Th4CuAl7 (P-6m2), interstitial H by DFT-r2SCAN → binding energy of one added H atom 0.87 eV, volume that one added H atom takes up 0.6 Å³, change of the cell's net moment with one H atom added 0.00 μB
orthorhombic BiCoO3 (Pnma), nonmagnetic calculation by r²SCAN+U → density 9.61 g/cm³
800 °C-grown Ge with 10^18/cm³ Ga doping by VASP (PBEsol) (remark: in holes, at the solubility limit) → log10 of the doping limit per cm³ 20.90
tetragonal V8Pt (I4/mmm), (110) surface plane by DFT-PBE → surface energy 2.39 J/m2